Simulation summary

SnGe$_{3}$O$_{8}$ [Immm, no. 71], (001) surface / r²SCAN / surface energy: 1.11 J/m²
La$_{3}$Tl [Pm-3m, no. 221], (110) surface / r²SCAN / surface energy: 0.93 J/m²
Fe8AuSe15 [P1], (210) surface / r²SCAN / surface energy: 0.37 J/m²
L12 TiPd$_{3}$, (211) surface / r²SCAN / surface energy: 1.99 J/m²
fcc strontium, (110) surface / r²SCAN / surface energy: 0.44 J/m²
ScMnPt2 [Pmmm], (102) surface / r²SCAN / surface energy: 1.51 J/m²
DyCu4Hg [F-43m], (331) surface plane / r²SCAN / surface energy: 1.58 J/m²
Zr$_{4}$CuGe [P4/mcc, no. 124], (111) surface / r²SCAN / surface energy: 1.90 J/m²
Ca$_{3}$Pd$_{6}$Bi$_{5}$ [Pmmn, no. 59], (001) surface / r²SCAN / surface energy: 0.60 J/m²
Pt$_{3}$In$_{2}$ [P6$_{3}$/mmc, no. 194], (10-11) surface / r²SCAN / surface energy: 1.27 J/m²
La3Ni3Sb4 [I-43d], (310) surface, no spin / r²SCAN / surface energy: 0.95 J/m²
WCo$_{3}$ [P-6m2, no. 187], (11-21) surface / r²SCAN / surface energy: 2.19 J/m²